Computed values

## 3C-SiC, V_{C}–P_{Si}, 3C polytype, charge +2, spin 1/2, about C3v symmetry, nucleus: Si with 4 C at 1.88 to 1.89 Å, 4.43 Å from the atom with the most spin, mean of 3 alike
PBEsol on HSE06 geometries results
Voronoi spin population of the atom: 0.003 electrons

## o-HfO₂ (Pca2₁, #29), V_{O}–C_{O}, charge +3, spin 1/2, on the O site with 3 Hf at a mean 2.10 Å and the O site with 4 Hf at a mean 2.18 Å, about C1 symmetry, nucleus: Hf with 6 O at 2.03 to 2.22 Å and 1 C at 2.32 Å, 2.32 Å from the atom with the most spin
PBEsol on HSE06 geometries results
remark: the electron may be partly the host's own
Voronoi spin population of the atom: 0.020 electrons

## monoclinic ZrO2 (P21/c), Ta on Zr's site next to Y on Zr's site, charge -1, spin 1/2, about C1 symmetry, nucleus: Zr with 7 O at 2.07 to 2.26 Å, 3.46 Å from the atom with the most spin
r2SCAN on HSE06 geometries results
Voronoi spin population of the atom: 0.021 electrons